DFT results

Within r²SCAN, a dilute Pb impurity in hexagonal Zr3GaC2 (space group P63/mmc, no. 194) is found to have a heat of solution of Pb of -0.91 eV, a heat of solution of Pb at saturation of -0.19 eV and a change of volume by one atom of Pb of 5.6 Å³.